Simulation summary

YScAs₂O₈ (space group #119), neutral vacancy on the O sublattice (site 2 of 2), 48-atom cell, from the pure elements; DFT (PBEsol); ΔEf: 2.5 eV
TaNi₄Ga (space group #12); r²SCAN+rVV10; DOS within ~0.2 eV of EF: 0.505 states/eV per atom
TiAu₄(1 0 0) slab (space group #87), 9.7 Å film; hybrid DFT (HSE06) (remark: doubtful: it includes the strain energy of another functional's geometry); surface energy per unit area: 1.7 J/m²
TiSn₃S₈ (space group #156), Cl-on-S substitution (site 7 of 8), 1 in 24; rVV10; substitution energy: -0.4 eV
IrPd (space group #70); DFT (LDA); volume: 14 A^3/atom
RuCu3Al4 (space group P4/mmm), neutral Cu vacancy (site 2 of 3), 32-atom cell, from the pure elements; DFT (r2SCAN); ΔEf: 0.4 eV
RaHfO3 (space group Pm-3m), K substituting for Ra, 1 in 8; DFT (r2SCAN); substitution energy: 4.3 eV
TaW₄S₈Se₂ (space group #8); rVV10; formation energy per atom: -0.9 eV atom⁻¹
YTaCo₄B₄ (space group #123), neutral vacancy on the B sublattice (4-fold site), 40-atom cell; DFT (PBEsol); DOS within ~0.4 eV of EF: 0.620 states/eV per atom
In₃GaAsSb₃ (space group #160), Pb-on-In substitution (next to 3 As and 1 Sb), 1 in 12; hybrid DFT (HSE06); calculated energy separation between the highest filled and lowest empty states: 0.000 eV
AgHg₂InS₄(0 1 0) slab (space group #8), 6.2 Å film; DFT (r2SCAN); E_vac − E_CBM: 4.1 eV
Li₂TlCl₃, (010)-oriented slab, about 8 Å thick (on the ordered crystal's own axes), with Cs for the outermost Tl; DFT (PBEsol); ionisation energy: 5.8 eV